DFT results

Compound	Space group	System	Functional	Mean lattice thermal conductivity at 300 K by the Boltzmann equation in a learned potential [W/(m K)]	Lattice thermal conductivity in its best direction at 300 K by the Boltzmann equation in a learned potential [W/(m K)]	Lattice thermal conductivity in its worst direction at 300 K by the Boltzmann equation in a learned potential [W/(m K)]	Ratio of the best direction's lattice thermal conductivity to the worst's at 300 K by the Boltzmann equation in a learned potential	Mean lattice thermal conductivity with one isotope of each element at 300 K by the Boltzmann equation in a learned potential [W/(m K)]	Mean width of the phonons, as a share of their frequency, at 300 K by the Boltzmann equation in a learned potential [%]
Co4 Ga1 Li1 O8	F-43m, No. 216	temperature: 300	Boltzmann equation in PET-MAD, on a structure that the potential relaxed and DFT didn't	78.38	78.38	78.38	1.00	79.56	0.31
KYTe2	R3m	temperature: 300	Boltzmann equation in PET-MAD, on a structure that the potential relaxed and DFT didn't	2.83	3.45	1.59	2.17	2.88	1.42